Calculated properties

At the LAK with a full core hole on r2SCAN geometries level, a hydroxyl's O at interstitial H (charge +1) in indium zinc oxide (amorphous, 1 In per 1 Zn) (remark: such values missed their lab check; a learned potential made the glass; some sites aren't minima in HSE06; some sites include a lasting rearrangement of the glass) shows a displacement of the oxygen K-edge absorption threshold energy from the same atom's defect-free value, maximum over 28 sites of 2.38 eV, a standard deviation (1σ) of the O K-edge absorption onset shift over 28 sites of 0.31 eV, an O K-edge onset shift relative to the same atom without the defect, averaged over the 9 sites bonded to 2 In and 1 Zn of 1.87 eV, a per-atom defect-induced shift of the O K-edge onset, averaged over the 8 O sites coordinated by 3 In of 2.02 eV, an O K-edge onset shift relative to the same atom without the defect, averaged over the 6 sites bonded to 1 In and 2 Zn of 2.02 eV and a per-atom defect-induced shift of the O K-edge onset, averaged over the 4 O sites coordinated by 3 Zn of 1.80 eV.